DFT results

the aqueous cleavage of the Si-N bond of Si(SiH3)(NH2)2-NHSiH3 (a cluster model of silicon-rich nitride) by acid hydrolysis with H3O⁺, 3 further explicit waters, etchant at 1 mol/L, associative path; B3LYP-D4/C-PCM (remark: this method missed its lab check; probably overstates the barrier, as another protonated group would leave first; ωB97M-V's Si-N barriers are far below those from measured etch rates); free-energy increase ΔG at 25 °C between the two states identified by ωB97M-V as setting the barrier 58.4 kJ/mol
Mo_Si in ZrSi2(021) (Si termination, depth 0.4 Å), axes c < a < b, Mo relaxes off the site; rev-vdW-DF2 (remark: this method missed its lab check on pure metals; a host atom moved far off its site); Mo-for-Si substitution energy vs. solid molybdenum and silicon 1.70 eV; segregation energy relative to the equivalent site 5.3 Å below the surface (negative if this site is favored) -1.08 eV
4H-SiC(0001) slab whose top-layer Si atoms are each capped with a single H, etch step (*C)3SiH + NF2(g) → (*C)3Si• + NHF2(g) (NF2• taking H), 0.98 nm² slab model; HSE06-D3(BJ)//r²SCAN+rVV10 with a ωB97M-V cluster correction (remark: r2SCAN+rVV10 missed its lab check on barriers; on the hexagonally stacked one of this polytype's two terraces; semilocal DFT tends to lower or remove radicals' barriers); E(TS) − E(adsorbed reactants) 0.98 eV; energy of the transition state with respect to the infinitely separated reactants 0.88 eV; backward activation energy Ea,b (adsorbed products as reference) 0.29 eV; overall activation energy (maximum energy rise from any state to any later state, desorption included) 0.98 eV
reaction Ni(tmeda)* → Ni(CH3N(CH3)CH2CHN(CH3)CH3)* + H* on Ni-terminated δ-Ni2Si(100) (axes b < a < c), tmeda: tetramethylethylenediamine; optB88-vdW//rev-vdW-DF2 (remark: this method puts whole depositions too far uphill); reaction energy with each species adsorbed separately 0.45 eV
CF4 adsorbed on dried amorphous SiO2, with strained, exposed Si and 1.4 free OH per nm², coverage 0.69 per nm², intact; r²SCAN+rVV10 (remark: this method missed its lab check; one small patch, and a learned potential made the glass; the surface is metastable, as it has a lower form); adsorption energy (negative if bound) -0.34 eV
amorphous Al2O3 on amorphous InGa3Zn2O8, O atom (bonded to 4 Al at 1.87 to 2.25 Å; 2.5 Å into the amorphous Al2O3 from the interface) in a stack; PBEsol ΔSCF on HSE06 geometries (remark: atoms' shifts narrowly missed their lab check; one small model of the interface; includes this model's interface dipole); core-level shift (CLS) of O 1s from its mean binding energy at interior sites of the amorphous InGa3Zn2O8 1.10 eV; O 1s XPS shift (initial-state part, referenced to the average peak position inside the amorphous InGa3Zn2O8 film) 0.26 eV; final-state part of the O 1s CLS (vs. a-InGa3Zn2O8 interior mean) 0.84 eV
a-InGaZnO4 with 6.9 OH/nm², reaction O-H* + Ti(NMe2)4 → O-Ti(NMe2)3* + HNMe2 (first ligand exchange), lateral cell area of 1.16 nm²; r²SCAN+rVV10 (remark: one patch of a glass that a learned potential made; other bonds change too); zero-point-energy correction to the energy barrier from the initial state of the path -0.04 eV; ZPE correction to the transition state energy, referenced to the separated reactants -0.06 eV; zero-point energy correction to the reaction energy from the separated reactants to the separated products 0.01 eV
As in place of one Al atom in the top plane of the Al/Sc-terminated Al3Sc(111) surface; rev-vdW-DF2 (remark: this method missed its lab check on pure metals; run without spin, though it may be magnetic); ΔE for host + AsH3(g) → host with As in place of one Al + 3/2 H2(g) + Al(s) -1.77 eV; segregation energy relative to the equivalent site 4.9 Å below the surface (negative if this site is favored) -0.88 eV
beta-Si3N4, point defect Ti_i, net magnetization 2 μB (q = 0), 1 μB (q = -1), metastable geometry for q = -1; DD-r²SCAN (remark: one charge is never the lowest (negative U); such barriers missed their lab check, and real ones can be far lower); classical barrier for electron capture at charge state 0 (configuration-coordinate diagram) 0.00 eV; activation barrier for capture of an electron at charge 0, Marcus model 0.00 eV
CCHCH(O)CCC adsorbed on Ru(10-11); rev-vdW-DF2; minimum adsorbate–surface C–Ru distance 2.00 Å; minimum adsorbate–surface O–Ru distance 2.01 Å; d_max(C-C) within the adsorbate 1.54 Å; length of the longest C-H bond within the adsorbed species 1.10 Å; C-O bond length of the adsorbed species 1.41 Å
slab of Pca2_1 Hf0.5Zr0.5O2(111) in contact on both sides with the (111) surface of short-circuited platinum electrodes, single-domain ordered-alloy film of 6 cation layers, abrupt interfaces, fcc-Pt coherently strained to the film, cubic fluorite as the polarization reference; TASK on r²SCAN+rVV10 geometries (remark: not checked against measurements; an electrode reconstructed); out-of-plane electric field Ez inside the film (negative if antiparallel to P) 0.0 MV/cm
SbEt3 adsorbed on bare Cu(111), molecular adsorption, coverage 0.67 nm⁻²; r²SCAN+rVV10; shortest Sb-Cu bond length between adsorbate and surface 2.73 Å